First-principles data

volume diffusion of rhodium in its own lattice by PBEsol (remark: the same calculation in r2SCAN missed its lab check) => migration barrier of the Rh vacancy 2.03 eV, migration barrier of the Rh self-interstitial 0.18 eV